DFT results

* W3Mo3Te8 [R-3], (01-12) surface: r²SCAN (remark: on (01−12), next to Mo) kinetic barrier to dissociative adsorption of H2 gas with the r2SCAN meta-GGA 0.28 eV, activation barrier Ea for H2(ads) dissociation calculated with the r2SCAN functional 0.81 eV, r2SCAN transition-state energy for H2 dissociation 0.28 eV
* CuInS2(010) [Pna2_1]: r²SCAN (remark: on (010), next to In and S) kinetic barrier to dissociative adsorption of H2 gas with the r2SCAN meta-GGA 0.86 eV, activation barrier Ea for H2(ads) dissociation calculated with the r2SCAN functional 0.92 eV, r2SCAN transition-state energy for H2 dissociation 0.86 eV, energy of dissociatively adsorbed H2 with adjacent fragments, using the r²SCAN functional -0.01 eV
* Y2O3(01-12) [R-3c]: r²SCAN (remark: on (01−12), nearest to O) kinetic barrier to dissociative adsorption of H2 gas with the r2SCAN meta-GGA 0.13 eV, activation barrier Ea for H2(ads) dissociation calculated with the r2SCAN functional 0.29 eV, r2SCAN transition-state energy for H2 dissociation 0.13 eV
* Ba2TaN3(010) [C2/c]: r²SCAN (remark: on (010), with the saddle 0.07 eV below the gas) kinetic barrier to dissociative adsorption of H2 gas with the r2SCAN meta-GGA 0 eV